Relaxed structures from a DFT study of BH3 adsorbed on Ir(211) precovered with 12.8 F per nm²

They can include metastable forms and reference structures, such as a clean host or a free molecule. Learned potentials proposed many of the starting structures, and made any amorphous part.

A slab (BF14H3Ir72), relaxed in rev-vdW-DF2 with the first 36 atoms held:
90
Lattice="10.5678 0 0 -2.1136 10.3543 0 0 0 25" pbc="T T F"
Ir 9.511 0.863 6
Ir 7.397 2.589 6
Ir 5.284 4.314 6
Ir 3.17 6.04 6
Ir 1.057 7.766 6
Ir -1.057 9.492 6
Ir 3.523 0 6.788
Ir 1.409 1.726 6.788
Ir -0.705 3.451 6.788
Ir 7.75 5.177 6.788
Ir 5.636 6.903 6.788
Ir 3.523 8.629 6.788
Ir 5.988 0.863 7.575
Ir 3.875 2.589 7.575
Ir 1.761 4.314 7.575
Ir -0.352 6.04 7.575
Ir 8.102 7.766 7.575
Ir 5.988 9.492 7.575
Ir 0 0 8.363
Ir 8.454 1.726 8.363
Ir 6.341 3.451 8.363
Ir 4.227 5.177 8.363
Ir 2.114 6.903 8.363
Ir 0 8.629 8.363
Ir 2.466 0.863 9.151
Ir 0.352 2.589 9.151
Ir 8.806 4.314 9.151
Ir 6.693 6.04 9.151
Ir 4.579 7.766 9.151
Ir 2.466 9.492 9.151
Ir 7.045 0 9.938
Ir 4.932 1.726 9.938
Ir 2.818 3.451 9.938
Ir 0.705 5.177 9.938
Ir -1.409 6.903 9.938
Ir 7.045 8.629 9.938
Ir 9.492 0.85 10.73
Ir 7.378 2.568 10.73
Ir 5.27 4.295 10.723
Ir 3.168 6.02 10.71
Ir 1.052 7.754 10.686
Ir -1.083 9.485 10.705
Ir 1.405 1.705 11.496
Ir 9.846 3.458 11.489
Ir 7.731 5.172 11.504
Ir 5.621 6.898 11.501
Ir 3.505 8.623 11.499
Ir 1.389 10.323 11.506
Ir 3.892 2.552 12.294
Ir 1.801 4.328 12.298
Ir -0.361 6.063 12.31
Ir 8.089 7.776 12.3
Ir 5.962 9.501 12.341
Ir 5.972 0.845 12.363
Ir 0.029 0.049 13.049
Ir 6.381 3.503 13.047
Ir 4.26 5.22 13.037
Ir 2.088 6.88 13.021
Ir -0.015 8.609 13.011
Ir 8.49 1.788 13.053
Ir 2.471 0.837 13.802
Ir 0.349 2.607 13.794
Ir 8.821 4.361 13.793
Ir 6.72 6.09 13.794
Ir 4.543 7.767 13.801
Ir 2.427 9.454 13.81
Ir 4.812 1.61 14.617
Ir 0.754 5.146 14.618
Ir -1.402 7.013 14.579
Ir 6.971 8.551 14.597
Ir 4.823 10.221 14.632
Ir 2.699 3.355 14.689
F 8.225 1.454 15.117
F 6.117 3.159 15.089
F 4.024 4.846 15.101
F 8.188 10.149 15.135
H -0.066 2.252 15.39
F 2.104 0.353 15.64
F 6.399 5.676 15.64
F 4.124 7.297 15.619
F 2.002 8.934 15.614
F 8.532 4.03 15.682
B 0.934 3.222 15.813
F 0.27 6.821 15.806
H 0.287 4.43 16.094
F 5.843 0.673 16.213
F 3.746 2.457 16.242
F 8.219 7.613 16.249
F 5.87 9.282 16.218
H 0.999 2.809 16.94

A slab (BF14H3Ir72), relaxed in rev-vdW-DF2 with the first 36 atoms held:
90
Lattice="10.5678 0 0 -2.1136 10.3543 0 0 0 25" pbc="T T F"
Ir 9.511 0.863 6
Ir 7.397 2.589 6
Ir 5.284 4.314 6
Ir 3.17 6.04 6
Ir 1.057 7.766 6
Ir -1.057 9.492 6
Ir 3.523 0 6.788
Ir 1.409 1.726 6.788
Ir -0.705 3.451 6.788
Ir 7.75 5.177 6.788
Ir 5.636 6.903 6.788
Ir 3.523 8.629 6.788
Ir 5.988 0.863 7.575
Ir 3.875 2.589 7.575
Ir 1.761 4.314 7.575
Ir -0.352 6.04 7.575
Ir 8.102 7.766 7.575
Ir 5.988 9.492 7.575
Ir 0 0 8.363
Ir 8.454 1.726 8.363
Ir 6.341 3.451 8.363
Ir 4.227 5.177 8.363
Ir 2.114 6.903 8.363
Ir 0 8.629 8.363
Ir 2.466 0.863 9.151
Ir 0.352 2.589 9.151
Ir 8.806 4.314 9.151
Ir 6.693 6.04 9.151
Ir 4.579 7.766 9.151
Ir 2.466 9.492 9.151
Ir 7.045 0 9.938
Ir 4.932 1.726 9.938
Ir 2.818 3.451 9.938
Ir 0.705 5.177 9.938
Ir -1.409 6.903 9.938
Ir 7.045 8.629 9.938
Ir 9.489 0.859 10.708
Ir 7.372 2.566 10.732
Ir 5.27 4.292 10.726
Ir 3.154 6.016 10.731
Ir 1.056 7.74 10.708
Ir -1.061 9.485 10.679
Ir 1.404 1.716 11.498
Ir 9.858 3.436 11.508
Ir 7.751 5.157 11.484
Ir 5.622 6.893 11.453
Ir 3.502 8.617 11.498
Ir 1.389 10.331 11.509
Ir 5.969 0.853 12.349
Ir -0.354 6.035 12.3
Ir 8.111 7.795 12.326
Ir 6.001 9.512 12.317
Ir 3.863 2.565 12.354
Ir 1.772 4.299 12.359
Ir 8.493 1.776 13.046
Ir 4.265 5.212 13.043
Ir -0.016 8.611 13.014
Ir -2.11 10.351 13.004
Ir 6.374 3.511 13.052
Ir 2.156 6.94 13.055
Ir 2.429 0.814 13.808
Ir 0.364 2.562 13.803
Ir 8.823 4.369 13.796
Ir 6.707 6.042 13.809
Ir 4.603 7.777 13.831
Ir 2.446 9.478 13.808
Ir 4.817 1.593 14.624
Ir 2.725 3.295 14.638
Ir 0.615 5.111 14.609
Ir -1.32 6.927 14.577
Ir 7.017 8.61 14.598
Ir 4.84 10.268 14.624
F 8.153 1.543 15.079
F 6.068 3.196 15.111
F 4.011 4.885 15.143
F 1.98 6.588 15.138
H 6.282 5.628 15.383
H 4.358 7.248 15.416
B 5.794 6.996 15.523
F 1.984 0.272 15.602
F -0.017 2.068 15.621
F 2.039 9.024 15.641
F 8.448 4.022 15.66
F 8.658 8.4 15.92
F 5.85 0.685 16.229
F 3.699 2.381 16.243
F 1.594 4.155 16.194
F -0.492 6.074 16.237
F 6.072 9.581 16.22
H 5.815 7.004 16.722

A slab (BF14H3Ir72), relaxed in rev-vdW-DF2 with the first 36 atoms held:
90
Lattice="10.5678 0 0 -2.1136 10.3543 0 0 0 25" pbc="T T F"
Ir 9.511 0.863 6
Ir 7.397 2.589 6
Ir 5.284 4.314 6
Ir 3.17 6.04 6
Ir 1.057 7.766 6
Ir -1.057 9.492 6
Ir 3.523 0 6.788
Ir 1.409 1.726 6.788
Ir -0.705 3.451 6.788
Ir 7.75 5.177 6.788
Ir 5.636 6.903 6.788
Ir 3.523 8.629 6.788
Ir 5.988 0.863 7.575
Ir 3.875 2.589 7.575
Ir 1.761 4.314 7.575
Ir -0.352 6.04 7.575
Ir 8.102 7.766 7.575
Ir 5.988 9.492 7.575
Ir 0 0 8.363
Ir 8.454 1.726 8.363
Ir 6.341 3.451 8.363
Ir 4.227 5.177 8.363
Ir 2.114 6.903 8.363
Ir 0 8.629 8.363
Ir 2.466 0.863 9.151
Ir 0.352 2.589 9.151
Ir 8.806 4.314 9.151
Ir 6.693 6.04 9.151
Ir 4.579 7.766 9.151
Ir 2.466 9.492 9.151
Ir 7.045 0 9.938
Ir 4.932 1.726 9.938
Ir 2.818 3.451 9.938
Ir 0.705 5.177 9.938
Ir -1.409 6.903 9.938
Ir 7.045 8.629 9.938
Ir 9.5 0.847 10.742
Ir 7.401 2.568 10.703
Ir 5.263 4.314 10.703
Ir 3.157 6.026 10.742
Ir 1.043 7.746 10.739
Ir -1.073 9.474 10.739
Ir 1.393 1.71 11.511
Ir 9.865 3.418 11.484
Ir 7.725 5.146 11.469
Ir 5.603 6.898 11.484
Ir 3.51 8.609 11.511
Ir 1.4 10.344 11.506
Ir 5.976 0.855 12.284
Ir 3.869 2.574 12.284
Ir 1.744 4.302 12.297
Ir -0.36 6.028 12.277
Ir 8.092 7.755 12.277
Ir 5.98 9.472 12.297
Ir 6.319 3.425 13.017
Ir 0.033 0.032 13.103
Ir 8.461 1.747 13.084
Ir 4.247 5.187 13.084
Ir 2.138 6.941 13.103
Ir 0.041 8.678 13.066
Ir 2.507 0.913 13.803
Ir 0.368 2.639 13.817
Ir 8.791 4.303 13.815
Ir 6.685 6.023 13.815
Ir 4.626 7.792 13.817
Ir 2.507 9.542 13.802
Ir 4.991 1.799 14.559
Ir 2.8 3.428 14.569
Ir 0.628 5.121 14.579
Ir 9.064 6.787 14.608
Ir 7.006 8.543 14.579
Ir 4.912 10.332 14.569
F -0.264 8.304 15.139
F 8.19 1.573 15.215
F 4.131 4.887 15.215
F 1.893 6.642 15.175
F 8.243 10.085 15.175
B 7.86 5.312 15.516
F 2.233 0.496 15.649
H 8.265 4.08 15.625
H 6.572 5.464 15.624
F 2.153 9.19 15.649
F 0.02 2.222 15.656
F 4.287 7.366 15.656
F 5.389 2.286 16.333
H 8.526 6.127 16.286
F 2.552 3.108 16.416
F 0.307 4.88 16.449
F 6.833 8.18 16.448
F 4.648 10.025 16.416

A slab (F14Ir72), relaxed in rev-vdW-DF2 with the first 36 atoms held:
86
Lattice="10.5678 0 0 -2.1136 10.3543 0 0 0 25" pbc="T T F"
Ir 9.511 0.863 6
Ir 7.397 2.589 6
Ir 5.284 4.314 6
Ir 3.17 6.04 6
Ir 1.057 7.766 6
Ir -1.057 9.492 6
Ir 3.523 0 6.788
Ir 1.409 1.726 6.788
Ir -0.705 3.451 6.788
Ir 7.75 5.177 6.788
Ir 5.636 6.903 6.788
Ir 3.523 8.629 6.788
Ir 5.988 0.863 7.575
Ir 3.875 2.589 7.575
Ir 1.761 4.314 7.575
Ir -0.352 6.04 7.575
Ir 8.102 7.766 7.575
Ir 5.988 9.492 7.575
Ir 0 0 8.363
Ir 8.454 1.726 8.363
Ir 6.341 3.451 8.363
Ir 4.227 5.177 8.363
Ir 2.114 6.903 8.363
Ir 0 8.629 8.363
Ir 2.466 0.863 9.151
Ir 0.352 2.589 9.151
Ir 8.806 4.314 9.151
Ir 6.693 6.04 9.151
Ir 4.579 7.766 9.151
Ir 2.466 9.492 9.151
Ir 7.045 0 9.938
Ir 4.932 1.726 9.938
Ir 2.818 3.451 9.938
Ir 0.705 5.177 9.938
Ir -1.409 6.903 9.938
Ir 7.045 8.629 9.938
Ir 9.497 0.846 10.745
Ir 7.399 2.563 10.706
Ir 5.259 4.311 10.706
Ir 3.157 6.023 10.745
Ir 1.042 7.744 10.738
Ir -1.075 9.472 10.738
Ir 7.725 5.147 11.441
Ir 1.396 1.706 11.514
Ir 9.867 3.415 11.488
Ir 5.6 6.899 11.488
Ir 3.506 8.612 11.514
Ir 1.394 10.336 11.514
Ir 5.971 0.859 12.293
Ir 3.874 2.571 12.293
Ir 1.746 4.3 12.303
Ir -0.349 6.028 12.259
Ir 8.089 7.766 12.259
Ir 5.977 9.473 12.303
Ir 0.03 0.033 13.099
Ir 8.457 1.747 13.091
Ir 6.336 3.446 13.051
Ir 4.247 5.184 13.091
Ir 2.14 6.939 13.099
Ir 0.032 8.668 13.096
Ir 2.5 0.908 13.809
Ir 0.36 2.635 13.82
Ir 8.772 4.344 13.754
Ir 6.729 6.012 13.754
Ir 4.623 7.782 13.82
Ir 2.504 9.534 13.809
Ir 9.046 6.764 14.521
Ir 4.992 1.8 14.563
Ir 2.791 3.428 14.571
Ir 0.571 5.107 14.572
Ir 7.003 8.483 14.572
Ir 4.914 10.324 14.571
F 8.174 1.598 15.205
F 4.159 4.876 15.205
F 1.873 6.615 15.157
F -0.305 8.255 15.19
F 8.22 10.06 15.158
F 2.218 0.488 15.652
F 0.013 2.208 15.654
F 4.275 7.357 15.654
F 2.148 9.174 15.652
F 5.246 2.111 16.395
F 2.522 3.133 16.416
F 0.236 4.941 16.445
F 6.907 8.121 16.445
F 4.678 10 16.416
